Computed values

crystal  symmetry  case  theory  remark  result
TlPd2Li  I4/mmm  relaxed using the r2SCAN functional  GGA-PBEsol  -  ρ₀λ product along a (constant mean free path approximation) 17.6 ×10⁻¹⁶ Ω m²; product of bulk resistivity and electron mean free path for current along c, with constant mean free path 7.71 ×10⁻¹⁶ Ω m²; ρλ (constant λ, from direction-averaged σ) 12.3 ×10⁻¹⁶ Ω m²
Sn3Zr5B  P63/mcm  relaxed using the r2SCAN functional  HSE  -  ρ₀λ product along a (constant mean free path approximation) 48.9 ×10⁻¹⁶ Ω m²; product of bulk resistivity and electron mean free path for current along c, with constant mean free path 12.5 ×10⁻¹⁶ Ω m²; ρλ (constant λ, from direction-averaged σ) 24.8 ×10⁻¹⁶ Ω m²
L12 Ga3Sc  -  -  r2SCAN with spin–orbit coupling  not checked against measurements  resistivity–mean free path product, constant-λ approximation 9.25 ×10⁻¹⁶ Ω m²
Heusler Zn2AuAg  -  relaxed using the r2SCAN functional  HSE  -  resistivity–mean free path product, constant-λ approximation 8.51 ×10⁻¹⁶ Ω m²
AlPdCa  Pbcm  r2SCAN cell and atomic positions, with b > a > c  r²SCAN  -  ρ₀λ product along a (constant mean free path approximation) 44.0 ×10⁻¹⁶ Ω m²; ρλ along the b axis at constant λ 13.6 ×10⁻¹⁶ Ω m²; product of bulk resistivity and electron mean free path for current along c, with constant mean free path 21.0 ×10⁻¹⁶ Ω m²; ρλ (constant λ, from direction-averaged σ) 20.9 ×10⁻¹⁶ Ω m²
GaNi2Lu6  Immm  structure optimized with r2SCAN, axes chosen so that c > b > a  HSE  -  ρ₀λ product along a (constant mean free path approximation) 23.8 ×10⁻¹⁶ Ω m²; ρλ along the b axis at constant λ 40.7 ×10⁻¹⁶ Ω m²; product of bulk resistivity and electron mean free path for current along c, with constant mean free path 53.9 ×10⁻¹⁶ Ω m²; ρλ (constant λ, from direction-averaged σ) 35.2 ×10⁻¹⁶ Ω m²
rock-salt zirconium monophosphide  -  -  LAK  not checked against measurements  resistivity–mean free path product, constant-λ approximation 9.51 ×10⁻¹⁶ Ω m²
L12 Pt3In  Pm-3m  r2SCAN structure  r2SCAN with spin–orbit coupling  -  resistivity–mean free path product, constant-λ approximation 12.1 ×10⁻¹⁶ Ω m²
CuAu3  Pm-3m  r2SCAN structure  HSE  -  resistivity–mean free path product, constant-λ approximation 10.8 ×10⁻¹⁶ Ω m²
tetragonal Ni2BaP4  -  relaxed using the r2SCAN functional  r²SCAN  -  ρ₀λ product along a (constant mean free path approximation) 18.4 ×10⁻¹⁶ Ω m²; product of bulk resistivity and electron mean free path for current along c, with constant mean free path 20.1 ×10⁻¹⁶ Ω m²; ρλ (constant λ, from direction-averaged σ) 19.0 ×10⁻¹⁶ Ω m²
Nb2CS MAX phase  P63/mmc  r2SCAN structure  r2SCAN with spin–orbit coupling  -  ρ₀λ product along a (constant mean free path approximation) 9.11 ×10⁻¹⁶ Ω m²; product of bulk resistivity and electron mean free path for current along c, with constant mean free path 29.8 ×10⁻¹⁶ Ω m²; ρλ (constant λ, from direction-averaged σ) 11.9 ×10⁻¹⁶ Ω m²
OsTiGe  Ima2  r2SCAN cell and atomic positions, with b > a > c  GGA-PBEsol  -  ρ₀λ product along a (constant mean free path approximation) 28.0 ×10⁻¹⁶ Ω m²; ρλ along the b axis at constant λ 72.3 ×10⁻¹⁶ Ω m²; product of bulk resistivity and electron mean free path for current along c, with constant mean free path 63.7 ×10⁻¹⁶ Ω m²; ρλ (constant λ, from direction-averaged σ) 45.9 ×10⁻¹⁶ Ω m²
hexagonal palladium silicide  -  relaxed using the r2SCAN functional  LAK  -  ρ₀λ product along a (constant mean free path approximation) 21.3 ×10⁻¹⁶ Ω m²; product of bulk resistivity and electron mean free path for current along c, with constant mean free path 14.4 ×10⁻¹⁶ Ω m²; ρλ (constant λ, from direction-averaged σ) 18.3 ×10⁻¹⁶ Ω m²
Ru2CaGe2  I4/mmm  relaxed using the r2SCAN functional  r2SCAN with spin–orbit coupling  -  ρ₀λ product along a (constant mean free path approximation) 19.6 ×10⁻¹⁶ Ω m²; product of bulk resistivity and electron mean free path for current along c, with constant mean free path 41.6 ×10⁻¹⁶ Ω m²; ρλ (constant λ, from direction-averaged σ) 23.8 ×10⁻¹⁶ Ω m²
IrBaGe3  I4mm  relaxed using the r2SCAN functional  GGA-PBEsol  -  ρ₀λ product along a (constant mean free path approximation) 25.0 ×10⁻¹⁶ Ω m²; product of bulk resistivity and electron mean free path for current along c, with constant mean free path 15.8 ×10⁻¹⁶ Ω m²; ρλ (constant λ, from direction-averaged σ) 20.9 ×10⁻¹⁶ Ω m²
half-Heusler NiMgSb  F-43m  relaxed using the r2SCAN functional  GGA-PBEsol  -  resistivity–mean free path product, constant-λ approximation 10.4 ×10⁻¹⁶ Ω m²
AlB2-type ScB2  P6/mmm  -  r²SCAN  not checked against measurements  ρ₀λ product along a (constant mean free path approximation) 9.99 ×10⁻¹⁶ Ω m²; product of bulk resistivity and electron mean free path for current along c, with constant mean free path 12.1 ×10⁻¹⁶ Ω m²; directionally averaged resistivity–mean free path product, constant-λ approximation 10.6 ×10⁻¹⁶ Ω m²
NiMgGe  Pnma  -  RPBE  not checked against measurements  ρ₀λ product along a (constant mean free path approximation) 21.1 ×10⁻¹⁶ Ω m²; ρλ along the b axis at constant λ 10.3 ×10⁻¹⁶ Ω m²; product of bulk resistivity and electron mean free path for current along c, with constant mean free path 15.7 ×10⁻¹⁶ Ω m²; directionally averaged resistivity–mean free path product, constant-λ approximation 14.5 ×10⁻¹⁶ Ω m²
A15 Mo3Ge  Pm-3n  -  TASK  not checked against measurements  resistivity–mean free path product, constant-λ approximation 9.40 ×10⁻¹⁶ Ω m²
CdBa  Pm-3m  relaxed using the r2SCAN functional  GGA-PBEsol  -  resistivity–mean free path product, constant-λ approximation 16.2 ×10⁻¹⁶ Ω m²
CsCl-type PdLu  Pm-3m  relaxed using the r2SCAN functional  GGA-PBEsol  -  resistivity–mean free path product, constant-λ approximation 8.42 ×10⁻¹⁶ Ω m²
SrAg2Ge2  I4/mmm  r2SCAN structure  HSE  -  ρ₀λ product along a (constant mean free path approximation) 18.7 ×10⁻¹⁶ Ω m²; product of bulk resistivity and electron mean free path for current along c, with constant mean free path 12.6 ×10⁻¹⁶ Ω m²; ρλ (constant λ, from direction-averaged σ) 16.1 ×10⁻¹⁶ Ω m²
4H-silver  P63/mmc  -  r2SCAN with spin–orbit coupling  not checked against measurements  ρ₀λ product along a (constant mean free path approximation) 8.50 ×10⁻¹⁶ Ω m²; product of bulk resistivity and electron mean free path for current along c, with constant mean free path 8.85 ×10⁻¹⁶ Ω m²; directionally averaged resistivity–mean free path product, constant-λ approximation 8.62 ×10⁻¹⁶ Ω m²
C49 hafnium disilicide  Cmcm  r2SCAN cell and atomic positions, with b > a > c  GGA-PBEsol  -  ρ₀λ product along a (constant mean free path approximation) 19.5 ×10⁻¹⁶ Ω m²; ρλ along the b axis at constant λ 37.2 ×10⁻¹⁶ Ω m²; product of bulk resistivity and electron mean free path for current along c, with constant mean free path 16.3 ×10⁻¹⁶ Ω m²; ρλ (constant λ, from direction-averaged σ) 21.5 ×10⁻¹⁶ Ω m²
fcc rhodium  -  relaxed using the r2SCAN functional  HSE  -  resistivity–mean free path product, constant-λ approximation 3.58 ×10⁻¹⁶ Ω m²
Chevrel phase Mo6CdSe8  -  relaxed using the r2SCAN functional  r²SCAN  -  ρ₀λ product along a (constant mean free path approximation) 48.0 ×10⁻¹⁶ Ω m²; product of bulk resistivity and electron mean free path for current along c, with constant mean free path 40.6 ×10⁻¹⁶ Ω m²; ρλ (constant λ, from direction-averaged σ) 45.2 ×10⁻¹⁶ Ω m²
CaPd2P2  I4/mmm  -  RPBE  not checked against measurements  ρ₀λ product along a (constant mean free path approximation) 16.8 ×10⁻¹⁶ Ω m²; product of bulk resistivity and electron mean free path for current along c, with constant mean free path 9.72 ×10⁻¹⁶ Ω m²; directionally averaged resistivity–mean free path product, constant-λ approximation 13.5 ×10⁻¹⁶ Ω m²
hexagonal close-packed rhenium  -  -  r2SCAN with spin–orbit coupling  not checked against measurements; the lattice has imaginary phonons at 295 K in one or more functionals  ρ₀λ product along a (constant mean free path approximation) 8.37 ×10⁻¹⁶ Ω m²; product of bulk resistivity and electron mean free path for current along c, with constant mean free path 7.15 ×10⁻¹⁶ Ω m²; directionally averaged resistivity–mean free path product, constant-λ approximation 7.92 ×10⁻¹⁶ Ω m²
PdBaAs2  Cmcm  r2SCAN cell and atomic positions, with b > a > c  r2SCAN with spin–orbit coupling  -  ρ₀λ product along a (constant mean free path approximation) 21.0 ×10⁻¹⁶ Ω m²; ρλ along the b axis at constant λ 70.1 ×10⁻¹⁶ Ω m²; product of bulk resistivity and electron mean free path for current along c, with constant mean free path 16.1 ×10⁻¹⁶ Ω m²; ρλ (constant λ, from direction-averaged σ) 24.2 ×10⁻¹⁶ Ω m²
CrB-type AlHf  -  r²SCAN geometry, a < c < b setting  r²SCAN  -  ρ₀λ product along a (constant mean free path approximation) 7.08 ×10⁻¹⁶ Ω m²; ρλ along the b axis at constant λ 21.3 ×10⁻¹⁶ Ω m²; product of bulk resistivity and electron mean free path for current along c, with constant mean free path 20.0 ×10⁻¹⁶ Ω m²; ρλ (constant λ, from direction-averaged σ) 12.6 ×10⁻¹⁶ Ω m²
Hf3Ge2  P4/mbm  relaxed using the r2SCAN functional  r2SCAN with spin–orbit coupling  -  ρ₀λ product along a (constant mean free path approximation) 18.8 ×10⁻¹⁶ Ω m²; product of bulk resistivity and electron mean free path for current along c, with constant mean free path 13.3 ×10⁻¹⁶ Ω m²; ρλ (constant λ, from direction-averaged σ) 16.5 ×10⁻¹⁶ Ω m²
PbPt  P63/mmc  -  r2SCAN with spin–orbit coupling  not checked against measurements  ρ₀λ product along a (constant mean free path approximation) 8.94 ×10⁻¹⁶ Ω m²; product of bulk resistivity and electron mean free path for current along c, with constant mean free path 17.8 ×10⁻¹⁶ Ω m²; directionally averaged resistivity–mean free path product, constant-λ approximation 10.7 ×10⁻¹⁶ Ω m²